{"formula": "FeRaF6", "sg": "C2/m, #12", "xc": "r2SCAN+U", "average Bader volume per Ra atom [Å³]": 26.4, "average Bader volume per Fe atom [Å³]": 6.3, "average Bader volume per F atom [Å³]": 14.3}
{"formula": "SnNi3Li4O8", "sg": "C2/m, #12", "xc": "r2SCAN+U", "average Bader volume per Li atom [Å³]": 3.0, "average Bader volume per Ni atom [Å³]": 8.0, "average Bader volume per Sn atom [Å³]": 9.3, "average Bader volume per O atom [Å³]": 12.5}
{"formula": "alpha′H-C2S", "xc": "r²SCAN", "average Bader volume per Ca atom [Å³]": 12.1, "average Bader volume per Si atom [Å³]": 2.8, "average Bader volume per O atom [Å³]": 16.0}
{"formula": "Ca3Pd2Ag2", "sg": "Cmmm", "xc": "r²SCAN", "average Bader volume per Ca atom [Å³]": 14.7, "average Bader volume per Pd atom [Å³]": 25.7, "average Bader volume per Ag atom [Å³]": 33.5}